r²SCAN on r²SCAN+rVV10 geometries run on amorphous Al₂O₃ surface at a coverage of 7.2 OH per nm², intact adsorbed benzaldehyde, adsorbed at an areal density of 0.90/nm² (remark: one small patch, and a learned potential made the glass; the surface is metastable, as it has a lower form) finished: shift of the vacuum level by the adsorbate (relative to the adsorbate-free surface) = -0.67 eV
r²SCAN on r²SCAN+rVV10 geometries run on clean Si(100)-p(2×2) surface with asymmetric dimers, intact adsorbed BuSH, adsorbed at an areal density of 0.85/nm² finished: shift of the vacuum level by the adsorbate (relative to the adsorbate-free surface) = -0.86 eV